Calculated properties

Crystal & Space group & Case & Theory & Remark & Result \\
\hline
tetragonal TiAl & P4/mmm & freestanding 0.23 nm (111) film, orientation relative to the four-atom cell axes, thickness of 1 atomic plane & RPBE on rescaled r2SCAN geometries & not checked against measurements & formation energy per atom relative to the parent bulk crystal at 0 K 1.435 eV atom⁻¹; excess energy normalized by the nominal surface area at 0 K 1.62 J m⁻² \\
2H-WSe2 & P63/mmc & As on Se's site, with the pure elements as reservoirs & r2SCAN+rVV10 with HSE06 band edges & not checked against measurements & defect formation enthalpy with the Fermi energy at midgap 1.08 eV; favoured charge state with the Fermi energy at the middle of the band gap -1 e \\
CrB-type VB & - & (100) surface orientation, in-plane transport direction orthogonal to [001], no grain boundaries, purely diffuse surface scattering & r2SCAN + a Boltzmann size-effect model & not checked against measurements; its bulk resistivity comes from a calculation that missed its lab check & electrical resistivity as a 5 nm thin film at 295 K 17.9 μΩ cm; electrical resistivity as a 10 nm thin film at 295 K 13.4 μΩ cm; electrical resistivity as a 20 nm thin film at 295 K 11.0 μΩ cm \\
InGaZnO$_4$ (amorphous, quench rate = 3 K/ps) & - & O atom (bonded to 2 In and 1 Ga; 2.87 Å from the defect) at an O vacancy (charge +2; the missing O was bonded to 2 Ga and 2 Zn; nearest metals Ga at 2.1 Å, Zn at 2.2 Å, Zn at 2.3 Å, Ga at 2.3 Å and In at 3.4 Å) & HSE06 on r2SCAN geometries & such values missed their lab check; a learned potential made the glass & NQCC C_Q for ¹⁷O 4.85 MHz \\